DFT results

r2SCAN+rVV10 predicts that ZnSnO₃ [#12] has an average Zn-site bond length (3 nearest neighbors) of 1.950 Å.
HSE06+D3 predicts that Zn₂F₃I [#8] has an average Zn-site bond length (3 nearest neighbors) of 1.945 Å.